Formula, Space group, experiment, Functional, Remark, Result
Zn2SeTe, R-3m, -, PBE, doubtful: it includes the strain energy of another functional's geometry, formation enthalpy -0.27 eV/atom
In3PAs2, C222, -, r²SCAN, -, calculated density 5.278 g/cm^3; mean nearest-neighbour distance 2.595 Å; unit cell dimension a 6.041 Å; unit-cell parameter b 18.11 Å; length of lattice vector c 6.042 Å
SnGe, P63mc, -, PBEsol+D3(BJ), doubtful: it includes the strain energy of another functional's geometry, ΔE relative to the ZB phase 15.89 meV/atom
beta′-AgZn, Pm-3m, "AgZn (phase not stated): band gap = 0 eV (metallic, no gap)", MS2, -, calculated bandgap energy 0.00 eV